Computed values

With WC, we obtain for Pb7Ir3 in #229 (on the lattice of Ir3Sn7) a calculated energy band gap of 0.00 eV.

With PET-MAD-S 1.6 (machine-learned potential), we obtain for HfSrBaS4 in #11 (remark: without LO-TO splitting) a highest Γ-point phonon frequency of 410 cm-1.

Calculations on NiV2TiSi2 in #166 (-1.5% biaxial strain in the (0001) plane) with PBEsol yield an energy relative to the unstrained structure of 3.728 meV atom⁻¹ and an average in-plane normal stress (+ tensile, − compressive) of -2.274 GPa.

With PBEsol, we obtain for Ni3Pt2Co2 in #8 a formation energy per atom of -0.07 eV atom⁻¹.

Calculations on Li6PO5Br in F-43m with MACE-MPA-0 (machine-learned potential) yield a cell volume per atom of 11.5 Å³ per atom.

With HSE06, we obtain for Na3Ba3P2Bi in #189 (at 3 GPa) a calculated min. direct gap of 1.327 eV and a directionally averaged hole effective mass (harmonic mean) of 0.352 m_e.

Calculations on Li2TeS4 in #121 with rev-vdW-DF2 (remark: doubtful: two programs disagree under rev-vdW-DF2) yield a cell volume per atom of 23.8 Å³ per atom.

Calculations on CdPbSe2 in #122 with PET-MAD-S 1.6 (machine-learned potential) yield a formation energy per atom of -0.57 eV atom⁻¹.

With GW (G0W0 from r2SCAN), we obtain for PtCaO3 in #63 a calculated min. direct gap of 3.092 eV.

Calculations on Ir6AgNi in #123 (on the lattice of PtAgIr6) with HSE06 yield a magnetic moment of 0.68 μB/atom.

With OFR2, we obtain for Hf2Ir3CuSi4 in P-4m2 a cell volume per atom of 15.2 Å³ per atom.

Calculations on C2H4O2SSe in #7 (at 4.5 GPa) with PET-OMat-S+D3(BJ) (machine-learned potential) yield a minimum optical phonon frequency ω_min at the Γ point (imaginary modes negative) of 85.17 cm-1.

Calculations on PdCoFeV in #47 with PBEsol (remark: doubtful) yield a formation energy per atom of -0.15 eV atom⁻¹.

With DD-PBE0, we obtain for Hf3TiO8 in Pm-3m a calculated energy band gap of 2.95 eV.

With SCAN, we obtain for Ta5Sb in #10 a density of states within about 0.2 eV of the Fermi energy of 0.633 states/eV per atom.

With revTPSS, we obtain for Zr3N2 in R-3c a calculated energy band gap of 0.00 eV.